Calculated properties

* α-cristobalite SiO2(101) with 4.9 single silanols per nm², band of the bend of CH bonded to two C and Ru (mixed with the C-C stretch of CH bonded to two C and Ru; the 2nd highest in wavenumber of 3 such; 3 modes per cell) at the reacting site before the step O-Ru(EtCp)* + N2H4 → O-Ru(NHNH2)* + EtCpH (earlier: Ru(EtCp)(dmpd) binds at O-H and loses dmpd as Hdmpd; dmpd = 2,4-dimethylpentadienyl), 1.6 nm² cell: r2SCAN+rVV10 assigned motion's contribution to the vibrational band 50 %